First-principles data

crystal & case & theory & remark & result \\
\hline
Si(111) with a monolayer of H (one on each outermost Si atom) & etch step H(g) → H (on the site's neighbour Si), with none of the surface's bonds parted (the first reaction of H• near the Ge-Si back bond of (*Si)GeH2(OH)), A_cell = 1.15 nm² & r2SCAN+rVV10 & not checked against measurements & pre-reaction adsorption energy (negative = favorable) -0.09 eV; E(product) − E(separated reactants) -0.69 eV \\
a-Si3N4 with 4.3 NH2/nm² and 4.3 NH/nm² & etch step (*N)SiF3 + HF(g) → *NH + SiF4(g) (HF breaking the last Si-N back bond; once the site has reacted with 2 HF; the site also has a dative bond to *NH2), pentacoordinate Si, starting bonds 1.61/1.61/1.63 Å to F and 1.73/2.15 Å to N, dissociation of the 1.73 Å bond, 1.16 nm² per cell & RPBE//r2SCAN+rVV10 & not checked against measurements; one patch of a glass that a learned potential made; one site of one small amorphous model; the surface is metastable, as it has a lower form & pre-reaction adsorption energy (negative = favorable) -0.52 eV \\
clean (10-10) face of ZnO in the wurtzite structure & etch step CF3I(g) → CF3 (on 1 O) + I (on 2 Zn) (CF3I breaking its C-I bond), A_cell = 1.34 nm² & RPBE//r2SCAN+rVV10 & not checked against measurements & pre-reaction adsorption energy (negative = favorable) -0.24 eV; E(product) − E(separated reactants) -1.82 eV \\
otherwise hydrogen-covered GaN(0001) surface & reaction H2O(g) + CH3* → OH* + CH4(g) (exchange with a surface group; the molecule's H atom bonds to the surface group's C atom, and the rest of the molecule stays on the surface) at a surface Ga atom, three-quarters of the surface atoms H-terminated, an adjacent Ga among them, A = 1.05 nm² per cell & rev-vdW-DF2//r2SCAN+rVV10 & not checked against measurements & adsorption energy prior to reaction, negative for binding -1.18 eV; reaction energy from separated reactants to separated products -0.56 eV; reaction energy from separated reactants to adsorbed products, before desorption -0.83 eV; product desorption energy 0.27 eV \\
Ge(110), with one H on each top Ge atom & etch step (*Ge)(*GeH)2Ge• + SF4(g) → (*Ge)(*GeH)2GeF + SF3(g) (the dangling bond taking F from SF4), 1.36 nm² cell & rev-vdW-DF2//r2SCAN+rVV10 & not checked against measurements & pre-reaction adsorption energy (negative = favorable) -0.39 eV; reaction energy from separated reactants to adsorbed products -1.02 eV \\
α-cristobalite SiO2(101) with 4.9 single silanols per nm² & reaction O-H* + InMe2(dmp) → O-InMe(dmp)* + CH4 (first ligand exchange; dmp = 3-dimethylaminopropyl), 1.63 nm² cell & HSE06-D3(BJ)//r2SCAN+rVV10 & not checked against measurements & adsorption energy prior to reaction (negative values indicate binding) -0.90 eV; reaction energy from separated reactants to separated products -1.73 eV; energy of reaction ΔEr at the most favourable site studied (reactants and products both separated) -1.99 eV; reaction energy from isolated reactants to adsorbed products (before desorption) -1.46 eV \\
F-saturated diamond(100)-(2×1) dimer rows, one F per dimer atom & etch step (*C)2CF2 + H(g) → (*C)CHF2 + *C• (H• breaking the C-C back bond; once the site has reacted with 1 F2), 1.01 nm² slab cell & r2SCAN+rVV10 & not checked against measurements & pre-reaction adsorption energy, negative for a bound state -0.05 eV; E(product) − E(separated reactants) -2.26 eV; ΔE_rxn (separated reactants → product, most favourable site found) -2.94 eV \\
bare bixbyite-type Y2O3(111) & ligand transfer O* + NbCl5 → O-NbCl4* + Cl*, which hands Cl to a top Y atom (originally bonded to 5 O), 1.94 nm² slab cell & HSE06-D3(BJ)//r2SCAN+rVV10 & not checked against measurements & pre-reaction adsorption energy, negative for a bound state -4.42 eV \\
hydroxylated α-phase Al2O3(0001) at 15.3 bridging OH per nm² & reaction OH* + N2H4 → NHNH2* + H2O (surface group's replacement), A_cell = 1.37 nm² & r2SCAN+rVV10 & not checked against measurements & adsorption energy prior to reaction (negative values indicate binding) -0.69 eV; energy of reaction ΔEr at the most favourable site studied (reactants and products both separated) 0.69 eV \\
ScF3(100) slab at its fivefold-coordinated site & ligand transfer F* + Al(C2H5)3 → C2H5* + AlF(C2H5)2, which hands C2H5 to a top Sc atom (originally bonded to 5 F), 1.62 nm² slab cell & rev-vdW-DF2//r2SCAN+rVV10 & not checked against measurements & pre-reaction adsorption energy, negative for a bound state -1.73 eV; reaction energy from the separated reactants to the adsorbed products, before desorption -0.69 eV; energy of reaction from isolated reactants to desorbed products, with the surface in its most stable structure found 0.77 eV \\
clean (110)-oriented GaSb surface & reaction As(CH3)3(g) → As(CH3)2* + CH3* (dissociative adsorption; As(CH3)2 goes to the Sb atom and CH3 to the Ga atom) at two bonded surface atoms (bare Ga and bare Sb), in-plane supercell area 1.58 nm² & HSE06-D3(BJ)//r2SCAN+rVV10 & not checked against measurements & adsorption energy prior to reaction, negative for binding -1.38 eV; reaction energy ΔE, separated reactants → product, at the most favorable site found -1.32 eV \\
2×2 Al adatom structure of clean AlN(000-1) & reaction PH3(g) → PH2* + H* (dissociative adsorption; PH2 goes to the Al adatom and H to the N rest atom) at an adatom and the nearest rest atom (bare Al and bare N), in-plane supercell area 1.00 nm² & HSE06-D3(BJ)//r2SCAN+rVV10 & not checked against measurements & adsorption energy prior to reaction, negative for binding -1.32 eV; energy of the product relative to the separated reactants -3.24 eV \\